Computed values

Ca2P (space group R-3m)
functional: vdW-DF-cx
lowest q = 0 optical phonon frequency ν_opt (minus sign if imaginary): 155.1 cm^-1

VW2MoS8 (space group P3m1, trigonal), pressurized to 1.5 GPa
functional: PBE+D3(BJ)
magnetization M: 0.1 μB/atom

SiGe (space group Pm), -0.8% uniaxial strain along [010]
functional: GGA-PBE
distance from Si to its farthest first-shell neighbor: 2.450 Å
mean lateral strain ε_lat: 0.147 %

InGaPSb (space group P3m1)
functional: GGA-PBEsol
density ρ: 5.206 g/cc
⟨dNN⟩: 2.482 Å
a-axis lattice constant: 4.224 Å
c-axis length: 6.961 Å
average distance from the P site to its 4 nearest neighbors: 2.523 Å